{"formula": "amorphous Ga2O3 (a-Ga2O3)", "case": "Ga atom (neighbours O at 1.84, 1.85, 1.85 and 1.90 Å; nearest metal Ga at 2.82 Å; 2.01 Å from the defect) at an O vacancy (charge +2; the missing O was bonded to 3 Ga; nearest metals Ga at 2.0 Å, Ga at 2.1 Å, Ga at 2.7 Å, Ga at 3.0 Å and Ga at 3.0 Å)", "xc": "r²SCAN ΔSCF", "remark": "not checked against measurements; a learned potential made the glass; without the cell's charged background, about 0.2 eV higher per unit of positive charge", "ΔE_B(Ga 2p) with respect to the pristine-film Ga average [eV]": 0.18}
{"formula": "amorphous InGaZnO4 (a-InGaZnO4)", "case": "Ga atom (neighbours O at 1.82, 1.82, 1.86 and 1.87 Å; nearest metal Zn at 3.05 Å; 2.47 Å from the defect) at interstitial H (charge +1; as a hydroxyl; nearest metals Ga at 2.5 Å, Zn at 2.5 Å, Zn at 2.5 Å, Zn at 2.6 Å and Ga at 3.0 Å)", "xc": "LAK ΔSCF on r²SCAN geometries", "remark": "not checked against measurements; a learned potential made the glass; without the cell's charged background, about 0.2 eV higher per unit of positive charge", "ΔE_B(Ga 2p) with respect to the pristine-film Ga average [eV]": 0.35}